- ScSiGeTaO8 in I-4m2, no. 119: DFT (PBEsol) electron effective mass 1.81 m_0
- C4O2Se4 in P21/c, no. 14, +0.75% biaxial strain in the (010) plane: EV93 electron effective mass 2.06 m_0
- C2H14F4O5SeZr in P-1: rVV10 (remark: doubtful) electron effective mass 3.80 m_0
- YAlCO in R-3m, -2.4% uniaxial strain along [11-20]: MS0 electron effective mass 0.40 m_0